Calculated properties

compound  symmetry  functional  remark  result
CoMnCaP2  I-4m2, no. 119  HSE06  -  theoretical energy gap for one spin direction 0.74 eV
NpZnF6  Fm-3m, no. 225  r2SCAN  -  net spin moment 0.38 μ_B/atom
MoTaTi  P3m1, no. 156  r2SCAN  -  heat of formation -0.09 eV atom⁻¹
MgBi2Ra3O9  P-3m1, no. 164  r2SCAN  -  ε1 at 633 nm 4.5; optical dielectric constant (imaginary part, 633 nm) 1.7
ZnSrPoO  P63mc, no. 186  r²SCAN shifted to the HSE06 gap + SOC  -  ordinary refractive index at 589 nm 2.82; n (E ∥ c, λ = 589 nm) 2.54
TaGa5La3O14  P321, no. 150  r2SCAN  -  theoretical Eg 0.00 eV
SnLa2CaO6  R3, no. 146  r2SCAN  -  theoretical Eg 4.60 eV
ZnHf2N  P63/mmc, no. 194  r2SCAN  -  CIELAB lightness L* 77; redness (a*) 5; colour coordinate b* -1; C* (CIELAB color) 5
CH2O2·HF  Pnma  r²SCAN+rVV10  -  volume 8.8 Å3/atom
MgCaGe  P4/nmm, no. 129  r²SCAN shifted to the HSE06 gap  -  theoretical absorption onset relative to the band gap 0.17 eV; threshold energy for direct absorption of 10 per micrometer 1.88 eV; α_dir(589 nm) 35 per μm; maximum theoretical PV efficiency for a 0.5-micrometer-thick absorber (direct absorption only) 13.2 %
C8H7BrO3  P21/c, no. 14  r²SCAN+rVV10  -  average Bader volume per C atom 9.4 Å^3; average Bader volume per H atom 5.5 Å^3; average Bader volume per O atom 15.8 Å^3; average Bader volume per Br atom 33.7 Å^3
RhBaCsH6  F-43m, no. 216  r2SCAN  -  heat of formation -0.52 eV atom⁻¹
SnLi2KF8  P-1, no. 2  r²SCAN shifted to the HSE06 gap  -  threshold energy for direct absorption of 1 per micrometer 4.36 eV; theoretical absorption onset relative to the band gap 0.05 eV; threshold energy for direct absorption of 10 per micrometer 5.34 eV; α_dir(589 nm) 0.00 per μm; maximum theoretical PV efficiency for a 0.5-micrometer-thick absorber (direct absorption only) 0.0 %
WFr2F6  I4/mmm, no. 139  r²SCAN+U  -  heat of formation -2.94 eV atom⁻¹
Pt6PdCa3B2  R-3m, no. 166  r2SCAN  -  plasma energy 3.22 eV; root mean square (RMS) electron velocity on the Fermi surface 5.81 ×10⁵ m/s; product of resistivity and mean free path 29.3 ×10⁻¹⁶ Ω m²; smallest principal plasma frequency 2.81 eV; plasma frequency along the direction where it is highest 3.91 eV; ρ0λ along the best axis 21.4 ×10⁻¹⁶ Ω m²
ordered Ti3In0.5Al0.5  P-6m2, no. 187  r2SCAN  -  imaginary dielectric function ε2 (interband only) at 3 eV 15; imaginary dielectric function ε2 (interband only) at 5 eV 6.7
DyH2I  R-3m, no. 166  r²SCAN+rVV10  4f levels left out  theoretical direct band gap 2.26 eV; theoretical band gap with SOC 1.86 eV; theoretical minimum direct band gap with spin-orbit coupling 2.19 eV
TaLaCa2O6  Pc, no. 7  r2SCAN  -  electric field gradient Vzz at La -13.8 ×10²¹ V/m²; EFG asymmetry (La) 0.45; La NQCC (absolute value) 69.0 MHz; highest nuclear quadrupole resonance frequency of lanthanum 14.5 MHz; electric field gradient Vzz at Ta -7.21 ×10²¹ V/m²; EFG asymmetry (Ta) 0.80
Ba2Sb3  P21/c, no. 14  HSE06  -  theoretical direct band gap 0.90 eV; theoretical band gap with SOC 0.67 eV
Ti5Sn3P  P63/mcm  r2SCAN  -  PDOS(EF) of titanium 3d orbitals per eV per atom of Ti 0.90; PDOS(EF) of tin 5s orbitals per eV per atom of Sn 0.005; PDOS(EF) of tin 5p orbitals per eV per atom of Sn 0.081; PDOS(EF) of phosphorus 3p orbitals per eV per atom of P 0.12
Pt2WGe3  Pmc21, no. 26  r2SCAN  -  CIELAB lightness L* 75; redness (a*) 1; colour coordinate b* 1; C* (CIELAB color) 2
Sr2GeO4  Ama2  r2SCAN  -  electron effective mass me* along the b direction 0.40 m_0; c-axis electron effective mass 0.42 m_0; me*[100] 0.44 m_0
Ce3Pb2Sn5  Cmmm  r2SCAN  -  Sn–Sn nearest-neighbor distance 3.01 Å; Ce–Sn nearest-neighbor distance 3.29 Å; Pb–Sn nearest-neighbor distance 3.29 Å
BeRbCsBr4  P21/m, no. 11  r²SCAN+rVV10  -  energy spacing of the two uppermost valence bands 0.00 eV